Crystal & System & Method & Remark & Result \\
\hline
amorphous In-Ga-Zn oxide (In:Ga:Zn = 1:4:1) & H atom (neighbours Ga at 1.70 Å (which has 5 O), Ga at 1.77 Å (5 O); nearest O at 2.20 and 2.30 Å) at an O vacancy with one H 3.7 Å away (charge 0; as H on metal; the missing O was bonded to 3 Ga; the metals nearest to the vacant site are Ga at 1.5 Å, Zn at 2.1 Å, Ga at 2.6 Å, Ga at 3.1 Å and In at 4.0 Å) & DFT (r2SCAN) & a learned potential made the glass; this form is never the stable one in HSE06 & l = 0 component of the spin population in the atom's PAW augmentation sphere 0.003 electrons \\
a-InGaZnO4 model prepared by cooling at 270 K/ps & In atom (neighbours O at 2.05, 2.10, 2.21, 2.25 and 2.26 Å; nearest metal Ga at 3.01 Å; 4.67 Å from the defect) at an O vacancy holding one H (charge 0; as H on metal; the missing O was bonded to 1 In and 3 Zn; nearest metals Zn at 1.9 Å, Zn at 2.1 Å, Zn at 2.3 Å, In at 2.5 Å and Ga at 3.7 Å) & DFT (r2SCAN) & a learned potential made the glass; the structure isn't a minimum in HSE06; this form is never the stable one in HSE06 & l = 0 component of the spin population in the atom's PAW augmentation sphere 0.008 electrons; l = 1 projected spin population in the atom's PAW augmentation sphere 0.006 electrons; d-orbital spin population in the atom's PAW sphere 0.004 electrons \\